{"formula": "Al5P2As3", "sg": "I-4m2", "case": "(100) surface, 5.9 Å film", "xc": "DFT-LDA", "VBM depth below vacuum [eV]": 5.49}
{"formula": "C1 Ge2 Si1", "sg": "P3m1", "case": "(11-20) surface, 7.0 Å film", "xc": "r2SCAN meta-GGA", "VBM depth below vacuum [eV]": 4.67}
{"formula": "monoclinic gallia", "case": "(100) surface, 12.1 Å film", "xc": "WC", "VBM depth below vacuum [eV]": 7.25}
{"formula": "rock-salt barium telluride", "sg": "Fm-3m", "case": "(110) surface, 4.9 Å film", "xc": "HSE06 hybrid DFT", "VBM depth below vacuum [eV]": 4.90, "experiment": "BaTe (cubic, Fm-3m): ionisation energy = 4.8 eV (298 K, photoelectric threshold)"}
{"formula": "C1 Ge1 Si2", "sg": "P3m1", "case": "(11-20) surface, 8.7 Å film", "xc": "RPBE", "VBM depth below vacuum [eV]": 4.40}
{"formula": "InGaAsSb", "sg": "P3m1", "case": "(11-20) surface, 8.7 Å film", "xc": "DFT-LDA", "VBM depth below vacuum [eV]": 5.09}
{"formula": "antifluorite sodium telluride", "case": "(111) surface, 8.4 Å film", "xc": "HSE06@PBE", "VBM depth below vacuum [eV]": 4.65}
{"formula": "Cd3 S1 Se2", "sg": "I-4m2", "case": "(100) surface, 6.5 Å film", "xc": "DFT (PBE)", "VBM depth below vacuum [eV]": 5.70}
{"formula": "boron nitride (BN)", "sg": "P-6m2", "case": "atomically thin sheet, 3 layers", "xc": "r2SCAN+rVV10", "VBM depth below vacuum [eV]": 6.02}
{"formula": "Ge1 Si3 Sn2", "sg": "P3m1", "case": "(11-20) surface, 6.3 Å film, hydrogen-capped", "xc": "DFT-LDA", "VBM depth below vacuum [eV]": 4.71}
{"formula": "PbF2", "sg": "Fm-3m", "case": "(111) surface, 17.0 Å film", "xc": "DFT (PBEsol)", "VBM depth below vacuum [eV]": 6.56}
{"formula": "SnPtTe4", "case": "(110) film, about 11 Å thick ({100} on the underlying cubic axes), with Hf for the outermost Pt", "xc": "BLYP", "VBM depth below vacuum [eV]": 4.62}
{"formula": "alpha-thorium orthosilicate", "case": "(110) surface, 12.6 Å film", "xc": "r2SCAN+SOC", "VBM depth below vacuum [eV]": 7.26}
{"formula": "PbSb2O6-type calcium metaantimonate", "case": "(11-20) surface, 10.5 Å film", "xc": "HSE06@PBE", "VBM depth below vacuum [eV]": 8.55}
{"formula": "orthorhombic lithium magnesium nitride", "case": "(001) surface, 7.5 Å film", "xc": "DFT (PBE)", "VBM depth below vacuum [eV]": 2.72}
{"formula": "Janus PtSSe", "sg": "P3m1", "case": "sheet, 1 layer", "xc": "DFT (PBEsol)", "remark": "doubtful", "VBM depth below vacuum [eV]": 6.34}
{"formula": "SnSSe", "sg": "C2/m", "case": "sheet, 2 layers", "xc": "r2SCAN meta-GGA", "VBM depth below vacuum [eV]": 6.40}
{"formula": "indium(I) iodide (InI)", "sg": "Cmcm", "case": "atomically thin sheet, 3 layers", "xc": "DFT-LDA", "VBM depth below vacuum [eV]": 4.99}
{"formula": "strontium yttrium cobalt oxide SrYCoO4", "sg": "I4mm", "case": "(100) surface, 3.7 Å film", "xc": "DFT (PBEsol)", "VBM depth below vacuum [eV]": 3.19}
{"formula": "cadmium mercury telluride CdHgTe2", "sg": "P3m1", "case": "(11-20) surface, 9.2 Å film", "xc": "HSE06 hybrid DFT", "VBM depth below vacuum [eV]": 5.67}
{"formula": "B1 magnesium sulphide", "case": "(001) surface, 10.4 Å film", "xc": "WC", "VBM depth below vacuum [eV]": 5.58}
{"formula": "Ge2 S1 Te1", "sg": "Cm", "case": "(010) surface, 12.1 Å film", "xc": "DFT (PBE)", "VBM depth below vacuum [eV]": 4.99}
{"formula": "wurtzite boron phosphide", "case": "(10-10) surface, 13.8 Å film", "xc": "r2SCAN meta-GGA", "VBM depth below vacuum [eV]": 5.08}
{"formula": "rock-salt silver(I) chloride", "case": "(001) surface, 13.6 Å film", "xc": "r2SCAN meta-GGA", "VBM depth below vacuum [eV]": 5.63, "experiment": "AgCl (Fm-3m): ionisation energy = 6 eV (photoemission threshold)"}
{"formula": "rock-salt yttrium mononitride", "case": "(110) surface, 10.4 Å film", "xc": "vdW-DF-C09", "VBM depth below vacuum [eV]": 2.66}
{"formula": "chalcopyrite zinc germanium arsenide", "case": "(110) surface, 6.1 Å film", "xc": "DFT (PBE)", "VBM depth below vacuum [eV]": 5.02}
{"formula": "2H-WSSe", "case": "atomically thin sheet, 1 layer", "xc": "DFT-LDA", "remark": "doubtful", "VBM depth below vacuum [eV]": 5.33}
{"formula": "rock-salt rubidium bromide", "sg": "Fm-3m", "case": "(110) surface, 14.5 Å film", "xc": "DFT (PBEsol)", "VBM depth below vacuum [eV]": 5.50}
{"formula": "Al2 As1 Ga3 P4", "sg": "R3m", "case": "(11-20) surface, 7.9 Å film", "xc": "BLYP", "VBM depth below vacuum [eV]": 5.03}
{"formula": "In3 S1 Se2", "sg": "Cm", "case": "atomically thin sheet, 2 layers", "xc": "r2SCAN+D3(BJ)", "remark": "doubtful", "VBM depth below vacuum [eV]": 6.11}
{"formula": "indium gallium arsenide InGa2As3", "sg": "Imm2", "case": "(010) surface, 18.7 Å film", "xc": "HSE03", "VBM depth below vacuum [eV]": 5.16}
{"formula": "1T-platinum diselenide", "sg": "P-3m1", "case": "atomically thin sheet, 2 layers", "xc": "DFT-LDA", "VBM depth below vacuum [eV]": 4.96}